DFT results

Q: What does PBEsol give for MgHgGe2P4 (space group I-4, tetragonal)?
A: The formation energy per atom is -0.1 eV/atom.

Q: What does SOGGA11 give for NbTi2Si2C5 (space group P3m1, trigonal)?
A: The formation energy per atom is -0.2 eV/atom.